First-principles data

crystal  space group  system  theory  remark  result
rhombohedral Hf₃Ge₃N₈  R3  -  PET-OMAD-S (machine-learned potential)  -  formation energy -0.78 eV/atom
tetragonal CaCl₂  -  3 GPa  DFT-PBEsol  -  mean electron effective mass 0.85 m_e
Sn2SSe3  -  sheet  HSE06@PBE  doubtful  ionization energy 6.43 eV
trigonal scandium yttrium aluminum nitride (ScYAlN₃)  P3m1  -  MACE-MPA-0+D3(BJ) (machine-learned potential)  -  elastic constant C44 126.9 GPa; Poisson's ratio (Hill average) 0.240; longitudinal speed of sound in a polycrystal 8.440 km/s; transverse speed of sound in a polycrystal 4.937 km/s; elastic Debye temperature 727.5 K